Calculated properties

Q: What does G0W0 from HSE06 give for Ag3NbTe4 [P-43m] (start: HSE06)?
A: The least direct gap by G0W0 from HSE06 is 2.33 eV and the excess of the least direct gap over the band gap by G0W0 from HSE06 is 0.39 eV.